With RPBE//rev-vdW-DF2, we obtain for the reaction HCHO* → HCO* + H* on Ru(10-15) an energy barrier for the surface reaction from the adsorbed initial state of 0.26 eV and a transition-state energy relative to the gas-phase reactant of -0.94 eV.
With rev-vdW-DF2, we obtain for the reaction HI* → H* + I* on Cu(111) (remark: this method missed its lab check; the path may rise further; only an estimate, as no saddle converged) an energy barrier for the surface reaction from the adsorbed initial state of 0.01 eV and a transition-state energy relative to the gas-phase reactant of -0.32 eV.
With rev-vdW-DF2, we obtain for the surface reaction Al(CH₃CH(CH₂)CH₃)(Me-amd)(ads) → Al(Me-amd)(ads) + CH₃CH(CH₂)CH₃(ads) on CoAl(110) (Al/Co termination) (Me-amd: N,N'-dimethylacetamidinate) (remark: this method missed its lab check) an energy barrier for the surface reaction from the adsorbed initial state of 0.25 eV.
Calculations on the decomposition of surface-bound CHNH₂ to surface-bound CNH₂ and hydrogen adatom on Rh(111) with optB88-vdW//rev-vdW-DF2 (remark: the same calculation in rev-vdW-DF2 missed its lab check) yield an energy barrier for the surface reaction from the adsorbed initial state of 0.49 eV.